Simulation summary

Formula, Space group, Functional, Result
tetragonal IrPd₁₂Pt₃, P4/mmm, r2SCAN, average volume per atom 15 Å^3/atom
monoclinic CeCrF₅, C2/c, r2SCAN+U, energy above hull (E_hull) 90 meV/atom; theoretical density 4.04 g/cm^3